Computed values

Q: What does PET-MAD-S 1.6 (machine-learned potential) give for Ba$_6$S$_5$Te in C2/m, monoclinic?
A: The mean atomic volume is 34.7 Å3/atom.

Q: What does r2SCAN-L give for Ba$_2$LaTaO$_6$ in R$\bar{3}$, rhombohedral (under uniaxial strain of +1.6% in the [1$\bar{1}$00] direction)?
A: The mean atomic volume is 16.2 Å3/atom.

Task: estimate the PET-OMat-S (machine-learned potential) result for GeSi$_6$C in P3m1, trigonal.
Answer: mean atomic volume 18.2 Å3/atom

Task: estimate the r²SCAN result for AgGaCl$_3$Br in P1, triclinic (under uniaxial strain of +2% in the [100] direction).
Answer: mean atomic volume 30.2 Å3/atom